Within GGA-PBE, a sheet of 1T-PtSe2 [P-3m1] (2 layers) is found to have an electron affinity of 4.45 eV.